PET-OMat-S (machine-learned potential) predicts that a neutral H interstitial in MgZnSSe (P3m1) (36-atom cell, from the pure elements) has an E_f of 1.4 eV.

r2SCAN+D3(BJ) gives Tiᵢ (q = 0) in 1T-titanium disulphide (P3̄m1) (27-atom host supercell, Ti-rich regime) an E_f of -3.0 eV.

PET-OMAD-S (machine-learned potential) gives a neutral Nb vacancy (site 2 of 3) in TaNb3N4 (Pmm2) (32-atom cell, from the pure elements) an E_f of 1.5 eV.

DFT (PBEsol) predicts that Oᵢ (q = 0) in Zn₅MgO₆ (P3m1) (36 atoms per supercell, pure elements as reference) has an E_f of 1.5 eV.

DFT (PBE) predicts that Al_As (q = 0) (next to 1 Al and 3 In) in AlGa₂In₂As₅ (R3m) (40 atoms per supercell, pure elements as reference) (remark: doubtful) has an E_f of 2.2 eV.

SevenNet-l3i5 (machine-learned potential) gives a neutral O vacancy (next to 1 Ge and 2 Sn) in Sn2GeSiO8 (Cmmm) (24-atom cell, from the pure elements) an E_f of 3.8 eV.

SevenNet-0 (machine-learned potential) gives V_Cl (q = 0) in a sheet of cadmium dichloride (CdCl₂) (36-atom host supercell, Cd-rich regime) an E_f of 0.1 eV.

DFT (PBEsol) predicts that V_Ge (q = 0) (site 1 of 2) in GeSi₂N₄ (Pm) (28 atoms per supercell, pure elements as reference) (remark: doubtful: it includes the strain energy of another functional's geometry) has an E_f of 9.4 eV.

DFT (PBE) gives a neutral P interstitial in GaAl2PAs2 (Pm) (24-atom cell, from the pure elements) an E_f of 3.0 eV.

DFT (PBE) predicts that Se_Mo (q = 0) in MoWSe₄ (P3̄m1) (36 atoms per supercell, pure elements as reference) (remark: doubtful: it includes the strain energy of another functional's geometry) has an E_f of 5.2 eV.

DFT (PBEsol) gives V_Na (q = 0) (site 4 of 4) in Mg₄Na₄Sb₃P (Cm) (48 atoms per supercell, pure elements as reference) an E_f of 1.6 eV.

MACE-MPA-0+D3(BJ) (machine-learned potential) predicts that a neutral S vacancy (site 3 of 3) in In8Se5S3 (Pm) (32-atom cell, from the pure elements) has an E_f of 2.6 eV.

DFT (PBEsol) gives Ta_Ag (q = 0) in Ta₂AgLiO₆ (R3) (40 atoms per supercell, pure elements as reference) an E_f of -0.2 eV.

DFT (PBEsol) predicts that Bᵢ (q = 0) in half-Heusler lanthanum platinum bismuthide (24 atoms per supercell, pure elements as reference) has an E_f of 3.3 eV.

optB86b-vdW gives a neutral Zn vacancy in Mg5ZnO6 (Amm2) (48-atom cell, from the pure elements) (remark: doubtful: it includes the strain energy of another functional's geometry) an E_f of 4.9 eV.

PBE+D3(BJ) gives Se_S (q = 0) (next to 3 Mo) in MoTaS₂Se₂ (P3m1) (24 atoms per supercell, pure elements as reference) an E_f of 0.4 eV.

SevenNet-l3i5 (machine-learned potential) predicts that Sbᵢ (q = 0) in K₂Sb₂ZrS₆ (P3̄) (33 atoms per supercell, pure elements as reference) has an E_f of 1.2 eV.

DFT (r2SCAN) gives a neutral Al vacancy in Ag3Cu3AlSn (Pm) (32-atom cell, from the pure elements) an E_f of 1.6 eV.

MACE-MPA-0+D3(BJ) (machine-learned potential) gives V_Si (q = 0) (site 2 of 4) in SnSi₄C₅ (P3m1) (30 atoms per supercell, pure elements as reference) an E_f of 5.8 eV.

DFT (PBEsol) predicts that Ta_Al (q = 0) in aluminum orthotantalate (AlTaO₄) (P2/c) (24 atoms per supercell, pure elements as reference) has an E_f of 3.2 eV.

revPBE gives a neutral As-on-Co antisite in CoAs2 (P-1) (36-atom cell, Co-rich) (remark: doubtful: it includes the strain energy of another functional's geometry) an E_f of 4.2 eV.

DFT (PBEsol) predicts that N_C (q = 0) in Zr₃HfCN₃ (Pmmm) (32 atoms per supercell, pure elements as reference) has an E_f of -1.8 eV.

WC gives V_Os (q = 0) in OsTiP (P31m) (27 atoms per supercell, pure elements as reference) (remark: doubtful: it includes the strain energy of another functional's geometry) an E_f of 0.9 eV.

DFT (r2SCAN) predicts that V_Ir (q = 0) (site 2 of 2) in iridium(IV) oxide (IrO₂) (Cmmm) (O-rich chemical potentials, 24 atoms per supercell, biaxial ε∥ = +1% in (110)) (remark: doubtful: it includes the strain energy of another functional's geometry) has an E_f of 1.6 eV.

PET-OMAD-S (machine-learned potential) predicts that Ag_Cd (q = 0) in CdAg₃ (P6₃/mmc) (24-atom host supercell, Ag-rich regime) has an E_f of 0.0 eV.

TPSS gives Zn_Sn (q = 0) in spinel dizinc stannate (Fd3̄m) (28 atoms per supercell, pure elements as reference) (remark: doubtful: it includes the strain energy of another functional's geometry) an E_f of 3.1 eV.

DFT (PBE) gives V_O (q = 0) in scheelite strontium tungsten oxide (I4₁/a) (24 atoms per supercell, pure elements as reference) an E_f of 5.4 eV.

DFT-LDA predicts that V_O (q = 0) (site 3 of 6) in Zr₃HfO₈ (Amm2) (24 atoms per supercell, pure elements as reference) (remark: doubtful: it includes the strain energy of another functional's geometry) has an E_f of 6.9 eV.

PET-OMat-S (machine-learned potential) gives V_Ge (q = 0) (site 1 of 2) in Ge₅SiN₈ (I4̄) (28 atoms per supercell, pure elements as reference) an E_f of 7.6 eV.

DFT (PBEsol) gives V_Ga (q = 0) in gallium(III) antimonide-I (32-atom host supercell, Ga-rich regime) (remark: doubtful) an E_f of 1.4 eV.

PBE+D3 predicts that V_Ge (q = 0) (6-fold site) in γ-trigermanium tetranitride (Fd3̄m) (28-atom host supercell, Ge-rich regime) (remark: doubtful: it includes the strain energy of another functional's geometry) has an E_f of 7.6 eV.

SevenNet-0+D3(BJ) (machine-learned potential) gives a neutral Ti vacancy in normal spinel Mg2TiO4 (Fd-3m) (28-atom cell, from the pure elements) an E_f of 15.7 eV.